DFT results

r2SCAN meta-GGA run on O6Si2Ti (C2), biaxially strained by +2% in the (100) plane, cell otherwise fixed finished: lowest optical phonon at the zone centre (negative if imaginary) = 77.57 cm⁻¹, mean electronic relative permittivity = 2.710, long-wavelength refractive index (mean over directions) = 1.646
PET-OMAD-S (machine-learned potential) run on AuHg (P6_3/mmc) finished: lowest optical phonon at the zone centre (negative if imaginary) = 70.59 cm⁻¹